r2SCAN+D3(BJ) run on LiH3O2 (space group C2/m, No. 12), phosphorus-on-oxygen substitution (P_{O}) (3-fold site), substitution level 1/16 (remark: doubtful) finished: largest atomic spin magnetic moment = 0.114 μB
r²SCAN run on Ga7As2Sb5 (space group I-4m2, No. 119), tin-on-antimony substitution (Sn_{Sb}) (site 3 of 3), substitution level 1/10 finished: ΔE_sub = 0.85 eV
r²SCAN run on Cd7S4Se3 (space group R3, No. 146), arsenic-on-sulfur substitution (As_{S}) (site 1 of 2), substitution level 1/8 finished: a-axis lattice constant = 10.43 Å, cell parameter along the c axis = 9.667 Å, avg. dopant–NN distance (6 neighbors) = 2.780 Å, per-atom volume change ΔV/V_0 = 0.891 %
HSE06 run on KMnCl3 (space group P21/m, No. 11) (remark: not the ground state) finished: minimum atomic pair distance r_min = 2.338 Å
r2SCAN+SOC run on KAgInCl6 (space group C2, No. 5), (100) face, 3.5 Å thick film (remark: doubtful: it includes the strain energy of another functional's geometry) finished: surface energy γ = 0.16 J m⁻²
vdW-DF-cx run on SiTe (space group C2, No. 5), nanosheet, number of layers: 1 finished: computed band-gap energy = 0.57 eV [experiment: bulk SiTe (amorphous): optical gap 1.24 eV (mobility edge to mobility edge transition, pump-probe reflectivity)]
DD-r2SCANH run on MoI3 (space group Pmmn, No. 59), neutral molybdenum self-interstitial (Mo_{i}), cell size N_atoms = 32 finished: computed max. energy gap near E_F = 1.918 eV, computed E_gap (HOMO-LUMO) = 1.918 eV, net spin magnetisation per cell = 0.000 μB, largest atomic spin magnetic moment = 2.401 μB
GGA-PBEsol run on 3R-LaCuO2, rhodium-on-copper substitution (Rh_{Cu}), substitution level 1/8 finished: net spin magnetisation per cell = 2 μB, largest atomic spin magnetic moment = 1.427 μB
PET-OMat-S (machine-learned potential) run on La3Ru2Sn7 (space group P2/m, No. 10), neutral tin-on-ruthenium antisite defect (Sn_{Ru}), pure-element reservoirs, 24-atom supercell finished: defect formation enthalpy ΔH_f = 1.32 eV
HISS run on Ti2NiAu (space group P4mm, No. 99), (110) face, 6.7 Å thick film (remark: doubtful: it includes the strain energy of another functional's geometry) finished: surface energy γ = 1.75 J m⁻²
MACE-MPA-0 (machine-learned potential) run on Heusler ZrAu2In, neutral vacancy on the indium sublattice (V_{In}), pure-element reservoirs, 32-atom supercell finished: defect formation enthalpy ΔH_f = 0.91 eV
HSE06 run on MnNiS4 (space group Imma, No. 74) (remark: not the ground state) finished: DOS within ~0.4 eV of E_F = 0.085 states/eV per atom, spin polarization around the Fermi energy = 63.33 %, largest atomic spin magnetic moment = 3.392 μB
HSE06 run on FeAl6 (space group Cmcm), Si substituting for Al (site 1 of 3), 1 in 24 finished: ΔE_sub = 0.42 eV
GGA-PBEsol run on Sc4ZnC2Bi (space group P-6m2), W substituting for Sc (site 2 of 2), 1 in 16 finished: DOS within ~0.4 eV of E_F = 0.581 states/eV per atom
r²SCAN run on Zn2InAl3O8 (space group R-3m), neutral O vacancy (next to 3 Al and 1 Zn), 28-atom cell finished: average outward displacement of the defect's nearest neighbors = -0.033 Å, greatest distance moved by any host atom = 0.276 Å
GGA-PBEsol run on Ba2HgPSb (space group P21/m) finished: Debye temperature (elastic) = 163.7 K